Calculations on Ga8Se5S3 in P3m1 with HSE06@PBE yield a calculated direct band gap of 1.606 eV.

With SevenNet-0 (machine-learned potential), we obtain for In2GeSiO7 in Cm a minimum optical phonon frequency ω_min at the Γ point (imaginary modes negative) of 93.94 cm^-1.

With PET-MAD-S 1.6+D3(BJ) (machine-learned potential), we obtain for Hf2SSe3 in P3m1 an average volume per atom of 24.3 Å³ per atom.

Calculations on InGa3P4 in R3m (+2.4% biaxial strain in the (11-20) plane, other dimensions held) with r²SCAN+rVV10 yield a hole effective mass mh* harmonically averaged over directions of 0.242 m₀.

Calculations on Li5PS4Cl2 in Amm2 (-1.5% uniaxial strain along [010]) with GGA-PBE yield an average volume per atom of 18.8 Å³ per atom.

Calculations on Cu2SSe in P3m1 (+1.5% axial strain in the [0001] direction) with DFT-LDA yield a calculated bandgap energy of 0.00 eV.

With GGA-PBEsol, we obtain for GaAl2P2As in Imm2 (remark: without LO-TO splitting) a top zone-centre optical mode of 433 cm^-1.

Calculations on ZrSiC2 in P3m1 with PET-MAD-S 1.6 (machine-learned potential) yield a G_VRH of 70.48 GPa, a Hill Young's modulus EH of 185.0 GPa, a stiffness matrix element C11 of 300.2 GPa, a stiffness matrix element C12 of 81.99 GPa, a stiffness matrix element C13 of 86.90 GPa and a stiffness matrix element C33 of 377.7 GPa.

Calculations on Ga3PAs2 in Pmm2 (biaxially strained by +2% in the (100) plane) with DFT-LDA yield an average electron effective mass of 0.03 m₀.

Calculations on PbSrNb2O6 in P4/mmm with r²SCAN yield an E_form of -2.68 eV atom⁻¹.

With mBJ, we obtain for chalcopyrite ZnSiAs2 (biaxially strained by -2% in the (100) plane) a hole effective mass mh* harmonically averaged over directions of 0.239 m₀.

With LDA (VWN), we obtain for MnCo in P4/mmm (-3% biaxial strain in the (110) plane) (remark: doubtful: it includes the strain energy of another functional's geometry) a strain-induced change in total energy of 12.31 meV/atom.

Calculations on ZrVMoSi6 in P2 with GGA-PBEsol yield a calculated density of 5.366 g/cm3, an average nearest-neighbour interatomic distance of 2.519 Å, a unit cell dimension a of 4.700 Å, a b of 6.497 Å, a unit-cell parameter c of 4.721 Å and a β (conventional cell) of 119.2 degrees.

Calculations on MnFe2Co in P2/m (biaxially strained by +2% in the (001) plane) with GGA-PBE yield a unit cell dimension a of 2.509 Å, a b of 4.081 Å, a unit-cell parameter c of 4.625 Å, a calculated density of 8.026 g/cm3, an average nearest-neighbour interatomic distance of 2.426 Å and a shortest Fe–neighbor distance in the first coordination shell of 2.416 Å.

Calculations on FeReO4 in C2/m with PBE+U yield a unit cell dimension a of 9.495 Å, a b of 5.815 Å, a unit-cell parameter c of 4.773 Å and a β (conventional cell) of 93.00 degrees.

With r²SCAN, we obtain for A15 V3Si in Pm-3n a calculated density of 5.870 g/cm3, an average nearest-neighbour interatomic distance of 2.408 Å, a unit cell dimension a of 4.678 Å and a ⟨dNN⟩ (Si site, 12-fold coordination) of 2.615 Å. When it is measured, the density is 5.706 g/cm³ (X-ray) and a = 4.721 Å (A15 (beta-W type), X-ray diffraction).